transition-state theory on r2SCAN+rVV10 predicts that the reaction O-SiMe(OMe)2* + H2O → O-SiMe(OH)(OMe)* + MeOH (co-reactant's ligand exchange; following O-H* + SiMe(OMe)3 → O-SiMe(OMe)2* + MeOH; the grafted Si is bonded to one O of the surface) on α-cristobalite SiO2(101) with 4.9 single silanols per nm² (1.63 nm² cell) (remark: this method missed its lab check on barriers; a higher saddle may lie on the way) has a common logarithm of the reaction rate in s⁻¹ per open site under 1 Torr of reactant gas at 100 °C of -5.2, a common logarithm of the reaction rate in s⁻¹ per open site under 1 Torr of reactant gas at 200 °C of -4.0, a common logarithm of the reaction rate in s⁻¹ per open site under 1 Torr of reactant gas at 300 °C of -3.3, a common logarithm of the reaction rate in s⁻¹ per open site under 1 Torr of reactant gas at 400 °C of -2.7, a log10(kf/s⁻¹) at 100 °C starting from the adsorbed pre-reaction complex of -3.5 and a log10(kf/s⁻¹) at 200 °C starting from the adsorbed pre-reaction complex of -0.4.